DFT results

- As₂Te₂Se (#14), temperature: 300: r2SCAN+rVV10 max. principal κL (300 K, BTE, r2SCAN) 1.15 W/m·K, direction-averaged phonon thermal conductivity of the isotopically pure crystal at room temperature from the Boltzmann transport equation with r2SCAN 0.84 W/m·K, four-phonon (4ph) share of scattering among the phonons responsible for heat transport at room temperature from the Peierls–Boltzmann equation in r2SCAN 9.2 %, r2SCAN BTE mean free path Λ50 at 50% thermal conductivity accumulation at room temperature 20.7 nm, lattice thermal conductivity κa at room temperature from r2SCAN BTE calculations 0.58 W/m·K, lattice thermal conductivity along the b axis at room temperature (BTE, r2SCAN) 0.83 W/m·K
- Sc5MoTcC7 (Amm2): PBEsol incompressibility 179 GPa
- Pt₃B₂ (011̄2) surface (#167): r²SCAN surface energy 1.41 J m⁻²
- Be5Si2N6 (C2): HSE06 computed lowest direct bandgap 4.14 eV, density ρ 3.09 g cm⁻³, decomposition energy (negative if stable) 40 meV/atom
- Sb₂Se (#164): rev-vdW-DF2 E_f -0.14 eV atom⁻¹
- KNaCuAsSe4 (I-4): r2SCAN+rVV10 E_f -0.66 eV atom⁻¹
- W₃Ta (#71): r²SCAN net magnetic moment μ 0.00 μB per atom
- Mg6ZnVO8 (P4/mmm): r2SCAN+U net magnetic moment μ 0.00 μB per atom
- Li3MgGeP3 (Cm): r²SCAN volume per atom 18.4 Å³ per atom
- Au₂LaSi₂ (#139): r²SCAN density ρ 9.98 g cm⁻³, decomposition energy (negative if stable) -33 meV/atom, atomisation energy per atom 4.72 eV atom⁻¹, DOS(EF) 0.26 per eV per atom
- AlLiP₂S₆ (#163): HSE06+D3 computed lowest direct bandgap 3.57 eV, density ρ 2.58 g cm⁻³, decomposition energy (negative if stable) 30 meV/atom
- In₂AgLa₃Se₈ (#26): r²SCAN density ρ 6.22 g cm⁻³, decomposition energy (negative if stable) 63 meV/atom, atomisation energy per atom 4.31 eV atom⁻¹